DFT results

## Sc3CoMn2 [P4/mmm]
r²SCAN results
net magnetic moment: 1.00 μB/atom

## ScAlN2 [C2/m]
PBEsol results
volume: 9.9 Å³/atom

## BaTa2S6 [C2/m]
PBEsol results
calculated band gap: 1.07 eV

## Ti3Co5Al2 [P4/mmm], +2.4% (001) biaxial strain, out-of-plane dimension fixed
PBEsol results
mean distance to the nearest neighbour: 2.539 Å
shortest distance from Ti to its first shell of neighbours: 2.527 Å
longest distance from Ti to its first shell of neighbours: 3.012 Å